compound, system, functional, remark, result
α-cristobalite SiO2(101) with 4.9 single silanols per nm², "B atom (in C4H10BO2; bonded to 2 O, and to O of the surface) of the adsorbed product of the step O-H* + B(OEt)3 → O-B(OEt)2* + EtOH, coverage 0.61 per nm²", PBEsol ΔSCF on r²SCAN+rVV10 geometries, not checked against measurements; the product may have lower forms, core-level B 1s binding-energy shift (relative to B bonded to 3 O in gaseous B(OEt)3) 0.60 eV
clean monoclinic HfO₂(001) slab, "B atom (in BH4; bonded to 4 H, and to Hf of the surface) of reacted B2H6 (split into BH2 (on Hf and O) and BH4 (on Hf)), at a coverage of 0.95/nm²", HSE06 ΔSCF on r²SCAN+rVV10 geometries, "not checked against measurements; the surface is metastable, as it has a lower form; other products may be lower", core-level B 1s binding-energy shift (relative to B bonded to 4 H and B in gaseous B2H6) -2.53 eV
cubic BN, "B on the N site, charge +4, atom: B with 3 N at 1.57 to 1.58 Å and 4 B at 1.87 to 2.06 Å, part of the defect", r²SCAN ΔSCF, "such values missed their lab check, which had only other elements", core-level B 1s binding-energy shift (relative to the perfect crystal) 3.98 eV; initial-state part of the B 1s shift (relative to the perfect crystal) 4.77 eV; final-state (screening) part of the B 1s shift (relative to the perfect crystal) -0.79 eV
cubic diamond (C), "complex of a Be substitutional and a B substitutional, charge -1, atom: B with 3 C at 1.53 Å and 1 Be at 2.02 Å, part of the defect", HSE06 ΔSCF on r²SCAN geometries, "such values missed their lab check, which had only other elements; one k-point can split like atoms by about 0.3 eV", core-level B 1s binding-energy shift (relative to B on C's site at charge -1) 1.86 eV
AlN, "complex of a Ca-for-Al substitution and a B-for-Al substitution, charge -1, atom: B with 3 N at 1.45 to 1.57 Å, part of the defect", PBEsol ΔSCF on r²SCAN geometries, "such values missed their lab check, which had only other elements", core-level B 1s binding-energy shift (relative to B on Al's site at charge 0) -0.88 eV